{"compound": "monoclinic NaH2S(SeH)", "space_group": "P21, #4", "method": "rev-vdW-DF2", "formation energy [eV/atom]": -0.33}
{"compound": "cubic LiAu2Ga", "space_group": "Fm-3m, #225", "method": "r²SCAN", "calculated band gap [eV]": 0.00}
{"compound": "CsAsO3", "space_group": "Pma2", "method": "r²SCAN", "volume [Å³/atom]": 20.9}
{"compound": "ScNiSi2", "space_group": "Cmcm", "system": "element: Ni", "method": "r2SCAN, harmonic", "lowest optical phonon at Γ (negative if imaginary) by r2SCAN [cm⁻¹]": 129, "highest phonon at Γ without the LO shift by r2SCAN [cm⁻¹]": 482, "lowest phonon among the waves that double the cell (negative if imaginary) by r2SCAN [cm⁻¹]": 62, "most imaginary phonon (negative, or 0 if there is none) by r2SCAN [cm⁻¹]": 0, "top of the phonon spectrum by r2SCAN [cm⁻¹]": 482, "mean phonon frequency by r2SCAN [cm⁻¹]": 256}
{"compound": "cubic Mn3GaB", "space_group": "Pm-3m, #221", "method": "r²SCAN", "density [g/cm³]": 6.24, "energy above competing phases [meV/atom]": 151, "cohesive energy [eV/atom]": 3.89, "states at Fermi level [per eV per atom]": 0.40}
{"compound": "rhombohedral Zn3AlSbTe3", "space_group": "R3m, #160", "method": "r2SCAN+rVV10", "formation energy [eV/atom]": -0.43}
{"compound": "tetragonal CsHgS", "space_group": "I4/mmm, #139", "method": "r²SCAN", "formation energy [eV/atom]": -0.80}
{"compound": "tetragonal CsScSn", "space_group": "P4/nmm, #129", "method": "r²SCAN", "density [g/cm³]": 4.15, "energy above competing phases [meV/atom]": 41, "cohesive energy [eV/atom]": 3.13}
{"compound": "SrBeSi", "space_group": "P63/mmc", "method": "r²SCAN", "phonon-limited resistivity at 300 K along the best direction in r2SCAN [μΩ cm]": 35.13, "ratio of the highest to the lowest resistivity by direction in r2SCAN": 2.85, "phonon-limited resistivity at 77 K by Ziman's formula in r2SCAN [μΩ cm]": 4.20, "rise of the phonon-limited resistivity with temperature at 300 K in r2SCAN [% per K]": 0.43, "Drude lifetime of the electrons at 300 K in r2SCAN [fs]": 21.6, "plasma energy in r2SCAN [eV]": 2.25}
{"compound": "wurtzite copper hydride", "method": "HSE", "calculated band gap [eV]": 1.49}
{"compound": "orthorhombic potassium beryllium phosphate (KBePO4)", "space_group": "Pna21, #33", "method": "r2SCAN+rVV10", "net magnetic moment [μB/atom]": 0.00}
{"compound": "scheelite-type BaWO4", "space_group": "I41/a", "method": "r²SCAN", "net magnetic moment [μB/atom]": 0.00}
{"compound": "tetragonal YIr2Si2", "space_group": "I4/mmm, #139", "method": "r2SCAN+rVV10, for the best-conducting or the mean polarisation", "remark": "above a zero of ε1 at 2.70 eV that is too damped to count", "energy of the lowest plasmon for the best-conducting or the mean polarisation [eV]": 18.27}
{"compound": "LuRhCl6", "space_group": "P312", "method": "HSE", "calculated least direct gap [eV]": 3.46}
{"compound": "orthorhombic sodium trithiophosphate (Na3POS3)", "space_group": "Cmc21, #36", "method": "G0W0@r2SCAN", "least direct gap by G0W0 from r2SCAN [eV]": 5.39, "excess of the least direct gap over the band gap by G0W0 from r2SCAN [eV]": 0.00}
{"compound": "trigonal HfBF", "space_group": "P-3m1, #164", "method": "r2SCAN+rVV10", "share of sunlight that a flat surface absorbs [%]": 49, "plasmonic quality −ε1/ε2 at 633 nm": 0.00, "reflectance at 633 nm [%]": 53, "contrast of the reflectance between polarisations at 633 nm [points]": 31}